Computed values

Compound & Symmetry & Case & Theory & Largest atomic magnetic moment from PBEsol+U+V [μB] \\
\hline
magnesium nickel oxide Mg2Ni3O8 & C2/m & element: Ni & PBEsol+U+V (U and V by linear response) & 0.00 \\
calcium niobium oxide CaNb3O6 & Immm & element: Nb & PBEsol+U+V (U and V by linear response) & 0.40 \\
CrGeSbO6 & P4_2nm & element: Cr & PBEsol+U+V (U and V by linear response) & 2.46 \\
Ca3FeAlZr2SiO12 & I-42d & element: Fe & PBEsol+U+V (U and V by linear response) & 3.69 \\
orthorhombic vanadium pentoxide & Pmmn & element: V & PBEsol+U+V (U and V by linear response) & 0.00 \\
cobalt dioxide & C2/m & element: Co & PBEsol+U+V (U and V by linear response) & 1.16 \\
SrNiTeO6 & P312 & element: Ni & PBEsol+U+V (U and V by linear response) & 0.00 \\
SrBiMnFeO6 & R3 & element: Mn & PBEsol+U+V (U and V by linear response) & 3.86 \\
TiV2O4 & Fd-3m & element: V & PBEsol+U+V (U and V by linear response) & 2.23 \\